gaseous Fe(OAc)2, name: bis(acetato)iron by G0W0@ωB97X-D3(BJ)//ωB97X-D3(BJ) (remark: not checked against measurements) → electron binding energy of occupied level 13, numbered downward from the highest with degenerate levels taken together 13.4 eV, electron binding energy of occupied level 14, numbered downward from the highest with degenerate levels taken together 14.0 eV, electron binding energy of occupied level 15, numbered downward from the highest with degenerate levels taken together 14.3 eV, electron binding energy of occupied level 16, numbered downward from the highest with degenerate levels taken together 14.6 eV, electron binding energy of occupied level 17, numbered downward from the highest with degenerate levels taken together 14.7 eV, electron binding energy of occupied level 18, numbered downward from the highest with degenerate levels taken together 16.2 eV
gaseous ReCl4, name: rhenium tetrachloride by G0W0@ωB97X-D3(BJ)//ωB97X-D3(BJ) (remark: not checked against measurements) → electron binding energy of occupied level 13, numbered downward from the highest with degenerate levels taken together 14.5 eV, electron binding energy of occupied level 14, numbered downward from the highest with degenerate levels taken together 14.6 eV, electron binding energy of occupied level 15, numbered downward from the highest with degenerate levels taken together 14.8 eV, electron binding energy of occupied level 16, numbered downward from the highest with degenerate levels taken together 15.2 eV, electron binding energy of occupied level 17, numbered downward from the highest with degenerate levels taken together 25.3 eV, electron binding energy of occupied level 18, numbered downward from the highest with degenerate levels taken together 25.8 eV
gaseous Si(OH)2(OEt), name: ethoxodihydroxosilicon by G0W0@ωB97X-D3(BJ)//ωB97X-D3(BJ) (remark: not checked against measurements) → electron binding energy of occupied level 13, numbered downward from the highest with degenerate levels taken together 16.1 eV, electron binding energy of occupied level 14, numbered downward from the highest with degenerate levels taken together 16.9 eV, electron binding energy of occupied level 15, numbered downward from the highest with degenerate levels taken together 17.8 eV, electron binding energy of occupied level 16, numbered downward from the highest with degenerate levels taken together 19.1 eV, electron binding energy of occupied level 17, numbered downward from the highest with degenerate levels taken together 20.8 eV, electron binding energy of occupied level 18, numbered downward from the highest with degenerate levels taken together 24.2 eV
gaseous Ga(NMe2)2, name: bis(dimethylamido)gallium by G0W0@ωB97X-D3(BJ)//ωB97X-D3(BJ) (remark: not checked against measurements) → electron binding energy of occupied level 13, numbered downward from the highest with degenerate levels taken together 16.4 eV, electron binding energy of occupied level 14, numbered downward from the highest with degenerate levels taken together 19.8 eV, electron binding energy of occupied level 15, numbered downward from the highest with degenerate levels taken together 20.1 eV, electron binding energy of occupied level 16, numbered downward from the highest with degenerate levels taken together 22.6 eV, electron binding energy of occupied level 17, numbered downward from the highest with degenerate levels taken together 22.7 eV, electron binding energy of occupied level 18, numbered downward from the highest with degenerate levels taken together 25.4 eV
gaseous NiCl2(NMe3), name: dichloro(trimethylamine)nickel by G0W0@ωB97X-D3(BJ)//ωB97X-D3(BJ) (remark: not checked against measurements) → electron binding energy of occupied level 13, numbered downward from the highest with degenerate levels taken together 12.2 eV, electron binding energy of occupied level 14, numbered downward from the highest with degenerate levels taken together 12.7 eV, electron binding energy of occupied level 15, numbered downward from the highest with degenerate levels taken together 13.2 eV, electron binding energy of occupied level 16, numbered downward from the highest with degenerate levels taken together 13.2 eV, electron binding energy of occupied level 17, numbered downward from the highest with degenerate levels taken together 13.7 eV, electron binding energy of occupied level 18, numbered downward from the highest with degenerate levels taken together 14.0 eV
gaseous GaClI, name: chloroiodogallium by G0W0@ωB97X-D3(BJ)//ωB97X-D3(BJ) (remark: not checked against measurements) → electron binding energy of occupied level 13, numbered downward from the highest with degenerate levels taken together 27.6 eV
gaseous Co(CO)(NO), name: carbonyl(nitrosyl)cobalt by G0W0@ωB97X-D3(BJ)//ωB97X-D3(BJ) (remark: not checked against measurements; spin-contaminated) → electron binding energy of occupied level 13, numbered downward from the highest with degenerate levels taken together 15.8 eV, electron binding energy of occupied level 14, numbered downward from the highest with degenerate levels taken together 16.2 eV, electron binding energy of occupied level 15, numbered downward from the highest with degenerate levels taken together 16.4 eV, electron binding energy of occupied level 16, numbered downward from the highest with degenerate levels taken together 17.0 eV, electron binding energy of occupied level 17, numbered downward from the highest with degenerate levels taken together 19.5 eV, electron binding energy of occupied level 18, numbered downward from the highest with degenerate levels taken together 20.3 eV
gaseous Ru(OH)2, name: dihydroxoruthenium by G0W0@ωB97X-D3(BJ)//ωB97X-D3(BJ) (remark: not checked against measurements) → electron binding energy of occupied level 13, numbered downward from the highest with degenerate levels taken together 13.7 eV, electron binding energy of occupied level 14, numbered downward from the highest with degenerate levels taken together 15.5 eV, electron binding energy of occupied level 15, numbered downward from the highest with degenerate levels taken together 15.9 eV, electron binding energy of occupied level 16, numbered downward from the highest with degenerate levels taken together 16.7 eV, electron binding energy of occupied level 17, numbered downward from the highest with degenerate levels taken together 17.3 eV, electron binding energy of occupied level 18, numbered downward from the highest with degenerate levels taken together 29.6 eV